## monoclinic Mg2Cd3ZnO6 (space group C2/m)
DFT-PBE results
mixing enthalpy with respect to C2/m Mg5ZnO6 and C2/m Cd5ZnO6: 30.36 meV/atom